KYFeCl6 in P312, No. 149; WC; largest local magnetic moment (spin contribution): 3.589 Bohr magnetons
SrCu3Ge4O12 in Im-3, No. 204, +2% biaxial strain in the (001) plane; r2SCAN; largest local magnetic moment (spin contribution): 0.669 Bohr magnetons; strain energy per atom: 10.03 meV per atom; average in-plane stress (tensile positive): 8.521 GPa